Calculated properties

LC-ωPBE-D3(BJ)/SMD//B3LYP-D4 gives the aqueous cleavage of the Si-O bond of Si(OSiH3)(OH)F-OSiH3 (a cluster model of SiO2) by HF with H3O⁺ (3 further explicit waters, etchant at 1 mol/L, its parts already together, associative path) (remark: this method missed its lab check) a Gibbs energy barrier at 25 °C (largest rise from the reactants or any minimum reached first) of 58.9 kJ/mol and a log10 of the Eyring rate per bond in s⁻¹ (25 °C, 1 mol/L of preassociated etchant) of 2.5.
ωB97M-V/C-PCM//B3LYP-D4 predicts that the solution-phase oxidation by HO2⁻ of the Ge–Sn linkage in GeH2(OH)–SnH3 (a cluster mimicking GeSn, with water as solvent) (concerted oxidation with 3 additional explicit waters, etchant concentration 1 mol L⁻¹) (remark: this method missed its lab check) has a Gibbs energy barrier at 25 °C (largest rise from the reactants or any minimum reached first) of 47.8 kJ/mol and a log10 of the Eyring rate per bond in s⁻¹ (25 °C, 1 mol/L of etchant) of 4.4.
LC-ωPBE-D3(BJ)/SMD//B3LYP-D4 gives HCl-induced Ge–O bond rupture in the germanium model cluster GeH(GeH3)2–OH in aqueous media (reactants plus 3 explicit H2O, preformed etchant complex conc. 1 M, associative mechanism, alt. to lowest path found) (remark: this method missed its lab check; rough, as a constrained structure stands in for a saddle) a Gibbs energy barrier at 25 °C (largest rise from the reactants or any minimum reached first) of 27.4 kJ/mol.
ωB97M-V/C-PCM//B3LYP-D4 gives the breaking of the Si–Cl bond in SiCl(OH)2-Cl by aqueous OH⁻ (with 3 extra water molecules treated explicitly, 1 mol L⁻¹ etchant, direct pathway involving no adduct) (remark: this method missed its lab check) a Gibbs energy barrier at 25 °C (largest rise from the reactants or any minimum reached first) of 47.9 kJ/mol and a log10 of the Eyring rate per bond in s⁻¹ (25 °C, 1 mol/L of etchant) of 4.4.
r²SCAN-D4/SMD//B3LYP-D4 predicts that the aqueous cleavage of the Si-O bond of Si(OSiH3)2(CH3)-OSiH3 (a cluster model of a low-k organosilicate) by HF with HCl (3 further explicit waters, etchant at 1 mol/L, its parts already together, an alternative to the lowest path found, associative path) (remark: this method missed its lab check) has a Gibbs energy barrier at 25 °C (largest rise from the reactants or any minimum reached first) of 81.8 kJ/mol.
ωB97M-V/C-PCM//B3LYP-D4 gives the aqueous cleavage of the Si-N bond of Si(OH)3-NH2 (a cluster model of silicon nitride) by F⁻ (4 further explicit waters, etchant at 1 mol/L, an alternative to the lowest path found, associative path) (remark: this method missed its lab check; ωB97M-V's Si-N barriers are far below those from measured etch rates) a Gibbs energy barrier at 25 °C (largest rise from the reactants or any minimum reached first) of 53.1 kJ/mol.
r²SCAN-D4/SMD//B3LYP-D4 gives Si–Si bond cleavage by water in the Si cluster model Si(OH)3-SiH3 in the aqueous phase (extra explicit H2O: 3, medium: pure water, mechanism: associative) (remark: this method missed its lab check) a Gibbs energy barrier at 25 °C (largest rise from the reactants or any minimum reached first) of 89.8 kJ/mol and a log10 of the Eyring rate per bond in s⁻¹ (25 °C, in pure water) of -2.9.
PBE0-D3(BJ)/SMD//B3LYP-D4 gives the hydrolysis of the Ge-Ge bond in GeH(GeH3)(OH)-GeH3 (a cluster model of germanium) in aqueous solution (3 additional explicit water molecules, pure water, direct pathway without an adduct, not the lowest path found) (remark: this method missed its lab check; the vibrations don't confirm a saddle; ωB97M-V's barriers for Ge and SiGe are far above those from measured etch rates) a Gibbs energy barrier at 25 °C (largest rise from the reactants or any minimum reached first) of 140.7 kJ/mol.